Calculated properties

compound & space group & method & remark & formation energy [eV/atom] & experimental value \\
\hline
triclinic phosphorus(III) iodide & No. 2 & r2SCAN-L & doubtful: it includes the strain energy of another functional's geometry & -0.2 & PI3 (hexagonal, P63): formation enthalpy = -46 kJ/mol (298 K) \\
InAl2P2As & Cm & DFT-r2SCAN & - & -0.6 & - \\
monoclinic Lu1 N2 Sc1 & No. 12 & DFT-PBEsol & - & -2.0 & - \\
TaWC & Cm & PET-OMat-S (machine-learned potential) & - & -0.3 & - \\
inverse Heusler Mn$_2$CoSi & - & DFT-r2SCAN & doubtful & -0.3 & - \\
orthorhombic Ge1 Hf2 O8 Ti1 & No. 21 & SCAN+rVV10 & - & -3.2 & - \\
tetragonal Ga1 Li1 S4 Zn2 & No. 121 & SOGGA & doubtful: it includes the strain energy of another functional's geometry & -0.9 & - \\
triclinic Cr3 S1 Se5 V1 & No. 1 & DFT-PBEsol & - & -0.6 & - \\
trigonal C3 Hf3 Mo2 Ti1 & No. 156 & DFT (LDA) & doubtful: it includes the strain energy of another functional's geometry & -0.5 & - \\
NbAu3 & P4/mmm & vdW-DF3-opt2 & - & -0.1 & - \\
rhombohedral Cd4 S2 Te3 Zn1 & No. 160 & DFT (LDA) & - & -0.5 & - \\
tetragonal Co2 Ru1 W1 & No. 119 & DFT-HSE06 & doubtful & 0.0 & - \\
monoclinic Al2 Se5 & No. 12 & rVV10 & - & -0.6 & - \\
orthorhombic Co2 Si2 Ti1 Zr1 & No. 74 & DFT-PBEsol & - & -0.8 & - \\
monoclinic F8 In1 Ni2 & No. 12 & vdW-DF-cx & not the ground state; doubtful: it includes the strain energy of another functional's geometry & -1.9 & - \\
cubic Ga4 In1 Mg1 Se8 & No. 216 & DFT-HSE06 & - & -0.6 & - \\
orthorhombic Pt1 S2 Se2 Sn1 & No. 44 & DFT-r2SCAN & - & -0.5 & - \\
tetragonal hafnium(IV) silicate & No. 125 & r2SCAN+D3(BJ)-ATM & - & -3.3 & HfSiO4 (hafnon (zircon structure), I41/amd): formation enthalpy = -2050.6 kJ/mol, or -3.5422 eV/atom (298 K, drop solution calorimetry) \\
trigonal Hf2 S1 Se7 Ti2 & No. 156 & HSE06+D3(BJ) & - & -1.4 & - \\
SrCaAuSb & F-43m & PET-OMAD-S (machine-learned potential) & - & -0.9 & - \\
trigonal Cd1 Cl2 H2 O2 Pb1 & No. 156 & TPSS & - & -1.1 & - \\
LuAuO2 & P63/mmc & DFT-PBEsol & - & -2.2 & - \\
rhombohedral In1 S6 Y3 & No. 146 & r2SCAN+rVV10+SOC & - & -2.0 & - \\
Zn2SnSiSbAs3 & P1 & DFT-r2SCAN & - & -0.2 & - \\